DFT results

formula  space group  method  saturation magnetization [T]  P(E_F) [%]
monoclinic CrAu₈Zn₂  No. 12  DFT-r2SCAN  0.26  23